Q: What does r2SCAN+D3(BJ)-ATM+SOC give for Ba2SrIn2AsP3 (space group Cm) (remark: doubtful: it includes the strain energy of another functional's geometry)?
A: The mixing energy relative to Ba₂SrIn₂As₄ and Ba₂SrIn₂P₄ in the C2/m structure is 5.380 meV/atom.